Simulation summary

* In2Mg4LiNaSe8 (Pm): HSE06 (remark: doubtful: it includes the strain energy of another functional's geometry) energy of mixing from NaMg2InSe4 and LiMg2InSe4 in the Ama2 structure 4.279 meV/atom